Computed values

Compound	Case	Functional	Remark	Nuclear quadrupole coupling constant C_Q of ¹⁷O [MHz]
amorphous InGaZnO4 (cooled at 3 K/ps)	O atom (bonded to 2 In and 2 Zn; 3.36 Å from the defect) at an O vacancy holding two H (charge +2; as one H on metal and a hydroxyl; the missing O was bonded to 2 In, 1 Ga and 1 Zn; nearest metals Ga at 1.9 Å, Zn at 2.1 Å, In at 2.3 Å, In at 2.5 Å and Zn at 3.3 Å)	LAK on r²SCAN geometries	such values missed their lab check; a learned potential made the glass; the sign means little, as η is near 1	-1.42